HSE06 hybrid DFT predicts that YInP<sub>2</sub>Se<sub>6</sub> in P2<sub>1</sub>, no. 4 has a calculated bandgap of 1.56 eV.
r2SCAN+rVV10 gives KIr<sub>2</sub>Te<sub>2</sub> in I4/mmm, no. 139 a calculated bandgap of 0.00 eV.
HSE06 hybrid DFT gives BaGe<sub>2</sub>Cl<sub>6</sub> in P-3, no. 147 a calculated bandgap of 4.47 eV.
GW (G0W0@r2SCAN) predicts that MgCd4Se5 in I-4 (start: r²SCAN) has a calculated bandgap of 2.31 eV.
HSE06 hybrid DFT predicts that antimony phosphate (SbPO<sub>4</sub>) in Cm, no. 8 has a calculated bandgap of 5.13 eV.
r2SCAN+rVV10 gives Bi<sub>2</sub>Sb<sub>2</sub>Te<sub>3</sub> in R-3m, no. 166 a calculated bandgap of 0.00 eV.
HSE06 hybrid DFT gives SrAlGeH in P3m1, no. 156 a calculated bandgap of 1.21 eV.
HSE06 hybrid DFT gives ZnThTeO<sub>6</sub> in P312, no. 149 a calculated bandgap of 4.87 eV.
HSE06 hybrid DFT gives LaPaN2Se in Amm2 a calculated bandgap of 2.73 eV.
r2SCAN meta-GGA gives HgPb2P2 in P-3m1 a calculated bandgap of 0.34 eV.
an optimally tuned hybrid with spin-orbit coupling gives lithium monoarsenide (LiAs) in P2<sub>1</sub>/c, no. 14 a calculated bandgap of 1.01 eV.
HSE06 hybrid DFT predicts that CaTa<sub>2</sub>N<sub>4</sub> in Pnma, no. 62 has a calculated bandgap of 1.85 eV.
HSE06 hybrid DFT predicts that MgSbS<sub>2</sub>Br in C2/m, no. 12 has a calculated bandgap of 2.67 eV.
r2SCAN meta-GGA predicts that ScTaO<sub>3</sub>F<sub>2</sub> in P2<sub>1</sub>/c, no. 14 (ISPIN = 1) has a calculated bandgap of 3.31 eV.
an optimally tuned hybrid with spin-orbit coupling gives Rb<sub>4</sub>BaAs<sub>2</sub>Se in I4/mcm, no. 140 a calculated bandgap of 1.48 eV.
HSE06 hybrid DFT predicts that K<sub>2</sub>TiOF<sub>4</sub> in P4mm, no. 99 has a calculated bandgap of 5.62 eV.
r2SCAN+rVV10 predicts that MgHgSe<sub>2</sub> in I-42d, no. 122 has a calculated bandgap of 1.21 eV.
DD-r2SCANH with spin-orbit coupling predicts that cadmium hydroxybromide (Cd(OH)Br) in R3m, no. 160 has a calculated bandgap of 3.80 eV.
HSE06 hybrid DFT gives KLuInF<sub>7</sub> in Amm2, no. 38 a calculated bandgap of 7.12 eV.
DD-r2SCANH with spin-orbit coupling gives Rb2LiRhBr6 in P-3m1 a calculated bandgap of 3.95 eV.
HSE06 hybrid DFT predicts that Ag<sub>3</sub>BiO<sub>3</sub> in I4<sub>1</sub>, no. 80 has a calculated bandgap of 2.62 eV.
HSE06 hybrid DFT gives NaGa<sub>2</sub>AlF<sub>6</sub> in Fm-3m, no. 225 a calculated bandgap of 5.14 eV.
r2SCAN meta-GGA gives CaTi2N3 in Immm a calculated bandgap of 0.00 eV.
HSE06 hybrid DFT gives Ra<sub>2</sub>CaBr<sub>6</sub> in P-62m, no. 189 a calculated bandgap of 4.50 eV.
DD-RSH-CAM with spin-orbit coupling predicts that Ba2ZnSe3 in Pnma has a calculated bandgap of 2.97 eV.
G0W0 with spin-orbit coupling gives orthorhombic SrSnGeSe3S in Ama2, no. 40 a calculated bandgap of 2.26 eV.
r2SCAN meta-GGA gives La<sub>2</sub>Sc<sub>4</sub>Al<sub>5</sub> in I4/mmm, no. 139 a calculated bandgap of 0.00 eV.
r2SCAN meta-GGA gives MgNiPb in Pnma, no. 62 a calculated bandgap of 0.00 eV.
BEEF-vdW gives YbCd<sub>3</sub> in P6<sub>3</sub>/mmc, no. 194 a calculated bandgap of 0.00 eV.
r2SCAN meta-GGA gives CsInSnTe<sub>4</sub> in I-4, no. 82 a calculated bandgap of 1.21 eV.
r2SCAN+rVV10 gives Mg<sub>5</sub>SiSb<sub>2</sub> in R-3m, no. 166 a calculated bandgap of 0.59 eV.
HSE06 hybrid DFT predicts that Na2SeO4 in Fddd has a calculated bandgap of 5.69 eV.